DFT results

formula, symmetry, case, method, remark, length of the most stretched W–W bond at 10% biaxial strain [Å], length of the most stretched W–W bond at 12% biaxial strain [Å], length of the most stretched W–W bond at 14% biaxial strain [Å]
W, Im-3m, "stretched equally in all directions within (110), thickness unconstrained", DFT (r2SCAN), past the first instability in r2SCAN, 3.017, 3.072, 3.127